- amorphous HfO₂ surface model (OH coverage = 6.7 nm⁻²), band of the Hf-O stretch of OH bonded to two Hf (one mode per cell) at the reacting site after the step O-H* + HfCl4 → O-HfCl3* + HCl, supercell cross-section 1.2 nm²: r2SCAN+rVV10 (remark: such values missed their lab check in r2SCAN+rVV10; one small patch, and a learned potential made the glass; the product may have lower forms; less sure, as it couples to atoms that were held) harmonic frequency ω 541 cm^-1, ν̃_harm with H replaced by ²H 503 cm^-1
- freestanding (101)-oriented Hf₀.₅Zr₀.₅O₂ thin film 8 cation layers thick, cut from the ferroelectric orthorhombic Pca2_1 phase, [001] polar axis, Hf and Zr on alternating atomic planes, HCl adsorbed on both surfaces at 1 per 37 Å² each: one-shot HSE06 on r2SCAN+rVV10 orbitals and geometries (remark: not checked against measurements) parent bulk phase energy with the monoclinic (P21/c) bulk set to zero 66.1 meV per cation
- nickel interstitial in amorphous Ta₃N₅, net charge +2, mean of the cells: r2SCAN+rVV10 on r2SCAN geometries (remark: not checked against measurements; a learned potential made the glass; a lower path may be missing) barrier for 10 Å migration out of its deepest site 2.35 eV
- WC (P-6m2), dissolved Ir, rich limits set by the pure elements or spontaneous vacancies, ignoring other compounds: optB86b-vdW on r2SCAN geometries (remark: the same calculation in r2SCAN missed its lab check; this route is in doubt) equilibrium E_a for C-vacancy-assisted diffusion from the ground-state site, W-rich 10.21 eV, equilibrium activation energy Q for diffusion via C vacancies in the C-rich limit, measured from its lowest-energy site 11.68 eV
- am-InGaZnO₄ with a surface OH concentration of 6.9 per nm², C atom (in C2H6GaO; bonded to 3 H and C) of the adsorbed product of the step O-GaEt2* + H2O → O-GaEt(OH)* + C2H6 (earlier: GaEt3 binds at O-H and loses Et as C2H6), coverage = 0.86/nm2: HSE06 ΔSCF on r2SCAN+rVV10 geometries (remark: not checked against measurements; one small patch, and a learned potential made the glass; the surface is metastable, as it has a lower form; the product may have lower forms) carbon 1s core-electron binding energy shift (ΔCEBE) relative to the C site bonded to 3 H and one C in gaseous Ga(C2H5)3 -0.74 eV
- bixbyite In2O3 (Ia-3), Se on O's site, net spin 1 μB at charge +3 and 0 μB at charge +2, in a metastable form at charge +2: DD-r2SCAN (remark: it has rearranged away from the named sites; one charge is never the lowest (negative U); the host also self-traps holes; such values missed their lab check) E_em for hole capture at q = +2 (vertical, if radiative) 0.43 eV, vertical photoionisation energy for hole release from charge state +3 2.93 eV
- amorphous oxide with a metal composition of In:Ga:Zn = 2:1:3, O atom (neighbours Zn at 1.93 Å (which has 4 O), Zn at 1.95 Å (4 O), Zn at 2.00 Å (4 O), In at 2.22 Å (5 O)), melt-quench model no. 5, without defects, 1 eV smearing, energy calibration from the experimental ZnO peak position: r2SCAN with a full core hole (remark: not checked against measurements; a learned potential made the glass) O K-edge absorption cross section at the 1st of 3 peaks 0.90 Mb, O K-edge XAS peak cross-section (peak 2 of 3) 0.90 Mb, σ_peak (O K-edge XAS, peak 3 of 3) 0.66 Mb
- wurtzite zinc monoxide, substitutional Ir on the Zn site, charge 0, spin 3/2, about C3v symmetry, nucleus: O with 4 Zn at 1.96 to 1.98 Å, 5.02 Å from the atom with the most spin, mean of 6 alike: r2SCAN on HSE06 geometries Voronoi spin population of the atom 0.003 electrons
- amorphous oxide with a metal composition of In:Ga:Zn = 1:3:6, Zn atom (bonded to 4 O at 1.94 to 2.04 Å) (the lower in coupling of 2 such), non-defective cell, melt-quench realization 6: DFT-r2SCAN (remark: such values missed their lab check; a learned potential made the glass) ⁶⁷Zn C_Q -8.9 MHz, EFG asymmetry parameter η 0.72
- SiO₂(101) surface in the α-cristobalite phase with a silanol number of 4.9 OH/nm² (single silanols), etch step (*O)3Si(NH2) + HCl(g) → (*O)3SiCl + NH3(g) (HCl replacing NH2), supercell cross-section 1.63 nm²: transition-state theory on rev-vdW-DF2//r2SCAN+rVV10 (remark: r2SCAN+rVV10 missed its lab check on barriers; a higher saddle may lie on the way; the saddle covers only a later part of the step) log₁₀ of the barrier-crossing rate (s⁻¹ per free site) from the gas phase at 250 °C and 1 Torr 1.4, log₁₀ of the barrier-crossing rate (s⁻¹ per free site) from the gas phase at 600 °C and 1 Torr 1.9, log₁₀ of the surface reaction rate constant k (s⁻¹) from the adsorbed state at 25 °C -0.2, log₁₀ of the surface reaction rate constant k (s⁻¹) from the adsorbed state at 250 °C 5.7, log₁₀ of the surface reaction rate constant k (s⁻¹) from the adsorbed state at 600 °C 8.8
- amorphous Ga-Zn mixed oxide with a molar Ga-to-Zn ratio of 5:1, O atom (bonded to 3 Ga at 1.87 to 1.92 Å) (the lower in coupling of 2 such), non-defective cell, melt-quench realization 5: HSE06 on r2SCAN geometries (remark: such values missed their lab check; a learned potential made the glass) ¹⁷O quadrupole coupling C_Q (eQV_zz/h) 5.42 MHz
- SiH3(NMe2) adsorbed on Cu(100), with half a layer of Cl in fourfold hollows (c(2×2)), associative (non-dissociative) adsorption at 0.99 nm⁻²: r2SCAN+rVV10 minimum non-bonding separation of adsorbate H from surface Cl 2.88 Å